Task: estimate the r2SCAN+U result for Fe2MgGdO6 (#1).
Answer: hull distance 92 meV atom⁻¹ and density ρ 6.08 g/cm3

Q: What does r²SCAN give for AlNi2Sc4Ge4 (#12)?
A: The atomic volume is 16.7 Å3/atom.